{"compound": "reaction of adsorbed MoOCl4 with adsorbed Si to give adsorbed MoOCl3 and adsorbed SiCl on Mo(321) pre-covered with 5.4 Si atoms per nm²", "system": "surface cell area 1.11 nm²", "method": "r2SCAN+rVV10//rev-vdW-DF2", "remark": "the same calculation in rev-vdW-DF2 missed its lab check on clean surfaces' barriers; only an estimate, as no saddle converged; the clean surface's value is doubtful", "transition-state energy relative to that on the clean surface, both referenced to the gas phase [eV]": 3.73}
{"compound": "3C-silicon carbide", "system": "Fe_Si defect, 3C polytype, charge 0, spin 2, about C3v symmetry, nucleus: Fe with 4 C at 1.97 to 1.99 Å, part of the defect and with the most spin", "method": "PBEsol on HSE06 geometries", "remark": "transition-metal guests' couplings missed their lab check; may be spin-contaminated; the orbital term is left out, and may be large", "isotropic ⁵⁷Fe hyperfine coupling constant A_iso [MHz]": -7.33, "axial component T of the ⁵⁷Fe hyperfine tensor (A∥ = a_iso + 2T) [MHz]": -1.96}
{"compound": "SiI3OCH(CH3)2(ads) → SiI2OCH(CH3)2(ads) + I(ads) on Ti5Si3(0001) with mixed Si/Ti termination", "method": "harmonic transition-state theory on RPBE//rev-vdW-DF2", "remark": "the program warned about an electronic state; it probably has a faster way to split", "log₁₀(k_−1/s⁻¹), reverse step, per site with θ = 1 for each reacting adsorbate, T = 300 °C": -7.9, "log10 of the reaction probability per gas-surface collision at 300 °C": 0.0}
{"compound": "diamond cubic silicon", "space_group": "Fd-3m", "system": "(Na_i + Zn_Si) complex, net magnetization 1 μB (q = 0), 0 μB (q = -1)", "method": "DD-r2SCAN", "(0/−1) charge transition level above the VBM [eV]": 0.28, "(0/−1) charge transition level below the CBM [eV]": 0.86}
{"compound": "the gas-phase abstraction Ru(cod)(CO)3 + NH2 → Ru(cyclo[CH2CH2CHCHCH2CHCHCH])(CO)3 + NH3", "system": "cod: 1,5-cyclooctadiene", "method": "transition-state theory with Eckart tunneling on ωB97M-V//ωB97X-D3(BJ)", "remark": "not checked against measurements", "common logarithm of the high-pressure limiting rate coefficient in cm³ molecule⁻¹ s⁻¹ at 100 °C": -15.1, "common logarithm of the high-pressure limiting rate coefficient in cm³ molecule⁻¹ s⁻¹ at 200 °C": -14.8, "common logarithm of the high-pressure limiting rate coefficient in cm³ molecule⁻¹ s⁻¹ at 300 °C": -14.6, "common logarithm of the high-pressure limiting rate coefficient in cm³ molecule⁻¹ s⁻¹ at 400 °C": -14.3}
{"compound": "ordered Hf0.5Zr0.5O2", "space_group": "Cmmm", "system": "K_i defect", "method": "DFT (r2SCAN)", "remark": "this charge state isn't settled", "Bader charge on K for defect charge state q = -2 [e]": 0.66, "Bader charge on K for defect charge state q = -3 [e]": 0.60}
{"compound": "the reaction (CH3)2NNH2* → CH3N(CH2)NH2* + H* on Ru(0001) precovered with 0.6 cymene per nm²", "system": "1.59 nm² cell, cymene: p-cymene", "method": "optB88-vdW//rev-vdW-DF2", "remark": "the same calculation in rev-vdW-DF2 missed its lab check on clean surfaces' barriers", "activation energy from the adsorbed reactant [eV]": 0.71}
{"compound": "Ge cluster model Ge(OH)2F-GeH3 undergoing Ge-Ge oxidation by HO2⁻ in water", "system": "3 extra explicit H2O, [etchant] = 1 M, multistep oxidation pathway", "method": "ωB97M-V/C-PCM//B3LYP-D4", "remark": "this method missed its lab check; probably too high, as this functional overestimates saddles with a long O-O bond", "Gibbs free energy change from the free reactants to the second transition state (Ge–O bond forms as the Ge–Ge and O–O bonds break) at 25 °C [kJ mol⁻¹]": 42.0}
{"compound": "diffusion of subsurface F toward the Si/Ti-terminated TiSi(210) surface", "system": "axes b < c < a, the most weakly bound atom of an adsorbed layer of 5.1 F atoms/nm² (5 per cell), with the others left on the surface, from its most stable site up to 2.15 Å deep to that on the surface", "method": "rev-vdW-DF2", "remark": "not checked against measurements", "overall energy barrier without zero-point correction [eV]": 0.37, "barrier zero-point correction ΔZPE [eV]": -0.01, "kinetic prefactor (300 °C) [s⁻¹]": 5.6e+12}
{"compound": "PtSi", "space_group": "Pnma", "system": "MnP-type structure, axes b < a < c, in shear on (010) along [100], other stresses relaxed", "method": "DFT (r2SCAN)", "remark": "in r2SCAN the structure is unstable, or nearly so, even before it's strained; the structure may change to another form before the highest stress", "smallest platinum–silicon separation at maximum stress between atoms that were neighbours at zero strain [Å]": 2.4, "largest separation of initially neighbouring platinum and silicon atoms at the highest stress reached [Å]": 3.88, "min. Pt-Pt distance at max. stress (neighbors defined at zero strain) [Å]": 2.75, "maximum Pt-Pt distance at maximum stress among pairs that are neighbors at zero strain [Å]": 3.29, "min. Si-Si distance at max. stress (neighbors defined at zero strain) [Å]": 2.58, "maximum Si-Si distance at maximum stress among pairs that are neighbors at zero strain [Å]": 3.21}
{"compound": "gaseous RuCl2(CO)", "system": "name: carbonyldichlororuthenium", "method": "binary-encounter-Bethe (BEB) theory on G0W0 levels//ωB97X-D3(BJ)", "remark": "not checked against measurements", "peak electron-impact total ionization cross section (TICS) [Å²]": 15.2, "E(σ_max) for electron-impact ionization [eV]": 76}
{"compound": "Zr–O bond cleavage in Zr(OH)F2-OZr(OH)3 (a cluster model of ZrO2) by H2O2 in aqueous solution with the reagent's O–O bond left intact", "system": "with 3 extra explicit water molecules and 1 M etchant, route where the new group first attaches to the metal", "method": "ωB97M-V/SMD//B3LYP-D4", "remark": "this method missed its lab check; the metal has fewer neighbors than in many solids, so may react far more easily than its film; the metal may hold too few waters; ωB97M-V's barriers on metals are below measured ones; forms with a further bridge, which can be much lower, were left out", "effective activation Gibbs energy at 25 °C (maximum rise above the lowest preceding minimum, reactants included) [kJ mol⁻¹]": 66.2, "log10 of the pseudo-first-order Eyring rate constant per bond in s⁻¹ at 25 °C and 1 mol/L etchant": 1.2}